DFT results

Q: What does r2SCAN+rVV10 give for a surface Rh atom (bonded to 9 Rh, and to C and Al of the adsorbate; 0.2 Å above the adsorbate-free surface's top heavy atom) beside reacted AlMe2Cl (split into CH3AlCl (on Rh) and CH3 (on Rh)) on bare Rh(111) slab (θ = 1.01 nm⁻²) (remark: other products may be lower)?
A: The shortest Rh–Rh bond length is 2.63 Å, the maximum Rh–Rh bond length is 2.79 Å, the substrate–adsorbate bond distance d(Rh–C) is 2.12 Å and the substrate–adsorbate bond distance d(Rh–Al) is 2.50 Å.